First-principles data

MgAl4Ti5N10 [P3m1] by linear response in PBEsol -> electron-phonon coupling λ 0.84
NaCaMgSbTe [P3m1] by r2SCAN -> bulk modulus 36 GPa
CaMn4O5 [P-1] by r2SCAN+U -> largest atomic moment 4.22 μB, magnetisation 0.00 T, lead of parallel spins over the best other order -49 meV per magnetic atom
KVWO6 [Cc] by HSEsol -> formation energy -2.32 eV per atom
Ni2Cu3Be4Ga [P4/mmm] by r2SCAN -> bulk modulus 159 GPa
rubidium auride [Pm-3m] by G₀W₀@r2SCAN -> calculated excess of the least direct gap over the band gap by G0W0, before the exciton 1.54 eV
hafnium(II) bromide [P63/mmc], temperature: 600, bands: hse06, carriers: holes, doping: 19 by strained cells' stresses (r2SCAN+rVV10) -> longitudinal modulus, as AMSET was given it 72 GPa
Ta3Be2AlC [Fd-3m] by r2SCAN -> magnetic moment 0.00 μB per atom
Sc2MgIr2Sb2 [I-42d], (110) facet by r2SCAN -> work function 3.90 eV
CuB3SeS3 [C2/m], (100) surface by r2SCAN (remark: may be polar) -> surface energy 0.59 J/m²
BaY2(O2)F6 [C2/m], (110) facet by r2SCAN+rVV10 -> surface energy 0.61 J/m²
Be2BN [R-3m] by r2SCAN -> bulk modulus 184 GPa
KPt2Be2 [I4/mmm] by r2SCAN -> shear modulus 31 GPa, Young's modulus 76 GPa
Li5Ni4GaTi2O12 [C2], (001) facet by r2SCAN -> surface energy 2.48 J/m²
InSnSiAs [R3m], (01-18) surface by r2SCAN+rVV10 -> surface energy 0.90 J/m²
AlSiCN [Pmc21] by HSE06 -> calculated band gap 3.55 eV
Be3PoTe2 [I-4m2], temperature: 300 by Boltzmann equation in PET-MAD, on a structure that the potential relaxed and DFT didn't -> share of the lattice thermal conductivity that is tunnelling between modes at 300 K by the Boltzmann equation in a learned potential 0.22 %, share of the heat-carrying phonons' scattering that is by four-phonon collisions at 300 K by the Boltzmann equation in a learned potential 11.1 %, free path beyond which half of the heat is carried at 300 K by the Boltzmann equation in a learned potential 190.3 nm, lattice thermal conductivity along a at 300 K by the Boltzmann equation in a learned potential 43.00 W/(m K), lattice thermal conductivity along b at 300 K by the Boltzmann equation in a learned potential 43.00 W/(m K), lattice thermal conductivity along c at 300 K by the Boltzmann equation in a learned potential 26.50 W/(m K)
TiV2O7 [Pa-3] by Meep, on r2SCAN with the gap of HSE06 -> wire grid's extinction ratio at 193 nm 16.8 dB, wire grid's transmittance at 193 nm 27 %
CuPt2RhO6 [C2/m] by r2SCAN+U -> magnetic moment 0.00 μB per atom
LiTe2 [I4/mmm] by vdW-DF3-opt2 -> formation energy -0.41 eV per atom
PbSnS3 [Pnma] by r2SCAN+rVV10 -> density 5.96 g/cm³, energy above competing phases -17 meV/atom, cohesive energy 3.76 eV/atom; vs experiment: density 6.01 g/cm³ (orthorhombic, calculated from X-ray cell)
Li2Hf(CN2)3 [R-3c] by r2SCANh -> electronic permittivity 4.01, lowest optical vibration at Γ 23 cm⁻¹, highest vibration at Γ, with the longitudinal shift 2318 cm⁻¹
AgAu2Ge2Si3P6 [I-42m] by HSE06 -> calculated band gap 0.78 eV
CaGeN2 [I-42d] by r2SCAN -> volume 13.2 Å³ per atom
CoMn4N5 [I4/m], (001) surface by r2SCAN -> surface energy 1.02 J/m²
YSnS2 [R-3m] by r2SCAN+rVV10 -> formation energy -1.43 eV per atom
Cu2NiTiO4 [P2/m] by r2SCAN+U -> bulk modulus 160 GPa
InGa2N3 [Cc] by r2SCAN+rVV10 -> magnetic moment 0.00 μB per atom
Ba2CuO3 [Immm] by r2SCANh -> calculated band gap 2.23 eV
Na2CuTiO4 [P-1] by HSE06, on the structure from r2SCAN, of the electrons alone, at long wavelengths -> refractive index 1.983, birefringence 0.439
Na2AlNbO5 [Cc], (010) facet by r2SCAN -> surface energy 1.19 J/m²
bismuth monophosphide [C2/m] by PBEsol -> volume 28.0 Å³ per atom